HSE06 hybrid DFT predicts that Pd(Al) in wurtzite aluminium nitride (charge 0, spin 3/2, about C3v symmetry, nucleus: N with 4 Al at 1.89 to 1.91 Å, 3.07 Å from the atom with the most spin) has a ¹⁴N HFC principal value A_ii (lowest in magnitude) of 0.89 MHz, a ¹⁴N A-tensor eigenvalue of intermediate magnitude of 0.89 MHz, a largest-magnitude principal component of the nitrogen-14 hyperfine interaction of 2.17 MHz and a core contribution to A_iso(¹⁴N) of -0.39 MHz.

HSE06 hybrid DFT gives the Zn(Ga)–Mn(Ga) complex in wurtzite gallium mononitride (P6_3mc) (charge -1, spin 2, about Cs symmetry, nucleus: N with 1 Mn at 1.89 Å, 2 Ga at 1.91 Å and 1 Zn at 2.09 Å, 1.89 Å from the atom with the most spin) a ¹⁴N HFC principal value A_ii (lowest in magnitude) of 0.16 MHz, a ¹⁴N A-tensor eigenvalue of intermediate magnitude of 0.95 MHz, a largest-magnitude principal component of the nitrogen-14 hyperfine interaction of -5.77 MHz and a core contribution to A_iso(¹⁴N) of 1.39 MHz.